Within rev-vdW-DF2//r2SCAN+rVV10, the reaction O-H* + ZrCp(NMe2)3 → O-Zr(C5H5)(NMe2)2* + HNMe2 (ZrCp(NMe2)3 = (cyclopentadienyl)tris(dimethylamido)zirconium) at a full inhibitor layer of butanethiol (bound by BuSH + OH* → C4H9S* + H2O; 3.3 per nm²), less one molecule per cell, on amorphous HfO2 surface with an OH density of 6.7 nm⁻² (supercell area of 1.19 nm²) (remark: not checked against measurements; an unconfirmed saddle; one patch of a glass that a learned potential made) is found to have a ΔE‡ relative to the separated reactants of -0.43 eV and a transition-state energy relative to the adsorbed state of 0.48 eV.